1. CaRhGeSi$_{2}$ (No. 107), (100) face, d$_{slab}$ = 8.3 Å: DFT-PBEsol work function 4.03 eV
2. HfCuGe$_{2}$ (No. 129), (101) face, d$_{slab}$ = 3.5 Å: r²SCAN+SOC work function 4.40 eV
3. Pd4In3Al (P4/mmm), (110) surface, 4.4 Å film: DFT-r2SCAN work function 4.54 eV
4. Zr6SnBi2 (P-62m), (10-10) surface, 13.3 Å film: AM05 work function 3.12 eV
5. ScOsGe (No. 189), (10$\bar{1}$0) face, d$_{slab}$ = 12.0 Å: r²SCAN+SOC (remark: doubtful: the k-mesh, or the interpolation on it, may be too coarse) work function 4.12 eV
6. Ta$_{3}$WMn$_{2}$, slab model of the (101) surface, approximately 12 Å thick, {310} in cubic notation, with iron replacing the outermost manganese: DFT-PBEsol work function 4.32 eV
7. SnTe5, (100) film, about 11 Å thick, with S for the outermost Te: DFT-r2SCAN work function 6.03 eV
8. Ca$_{2}$Pt$_{2}$In (No. 15), (010) face, d$_{slab}$ = 8.5 Å: DFT-r2SCAN work function 3.32 eV
9. CuBi (No. 51), 2D sheet, 1L: r²SCAN+D4+SOC work function 3.81 eV
10. YAgAl$_{4}$Ge$_{2}$ (No. 166), (10$\bar{1}$0) face, d$_{slab}$ = 3.6 Å: DFT-PBEsol work function 4.30 eV
11. CaY$_{2}$Te$_{3}$ (No. 71), (010) face, d$_{slab}$ = 6.1 Å: mBEEF work function 3.14 eV
12. ScZr3Cu4 (P4/mmm), (110) surface, 11.3 Å film: r²SCAN-L work function 3.62 eV
13. MoIr$_{3}$Al$_{2}$ (No. 123), (110) face, d$_{slab}$ = 10.2 Å: DFT-r2SCAN work function 4.86 eV
14. Zr$_{4}$GeC$_{2}$S (No. 187), (11$\bar{2}$0) face, d$_{slab}$ = 5.0 Å: DFT-PBEsol work function 3.33 eV
15. NbRuRhAl, (110) film, about 8 Å thick, with Ti for the outermost Al: HSEsol work function 4.71 eV
16. LuIrAl (No. 189), (10$\bar{1}$0) face, d$_{slab}$ = 6.0 Å: TASK work function 3.01 eV